DFT results

We ran HSE06 hybrid DFT on a neutral tellurium-on-antimony antisite (next to 2 Se and 4 Te) in a sheet of Sb$_2$SeTe$_2$ (20-atom supercell) and found that its computed gap between filled and empty levels is 0.000 eV.

When a bismuth substitutional on plutonium in Rb$_2$PuCl$_6$ (P$\bar{3}$m1) (dopant: Bi, 16.7%) is calculated with B3LYP, the computed gap between filled and empty levels is 0.743 eV, the net spin moment of the cell is 19 μB and the largest spin moment on one atom is 4.222 μB.